Computed values

With HSE03, we obtain for MgB2HfO6 (space group R-3) a computed energy band gap of 6.53 eV.
With r²SCAN, we obtain for Cd3SSeTe (space group P3m1) a computed energy band gap of 0.42 eV.
Calculations on Pb4SeSTe2 (space group P4/mmm) ([001]–[110] shear strain: +4.5%) with GGA-PBEsol yield a computed energy band gap of 0.00 eV.
Calculations on Co3PdPt3 (space group R3) with LAK yield a computed energy band gap of 0.00 eV.
With HSE06@PBE, we obtain for cristobalite-type boron phosphate (space group I-4) (ε = +1% along [100], all other strain components zero) a computed energy band gap of 9.51 eV.
With GGA-PBE, we obtain for Ta5C3 (space group P63/mcm) a computed energy band gap of 0.00 eV.
With r2SCAN+D3(BJ), we obtain for Sc2ReO5 (space group P4/n) (lattice parameters set to Y2ReO5 values) a computed energy band gap of 1.28 eV.
With PBEsol+D3(BJ), we obtain for Li4H4SeSO10 (space group P1) (+1% strain applied along the [100] axis) a computed energy band gap of 4.24 eV.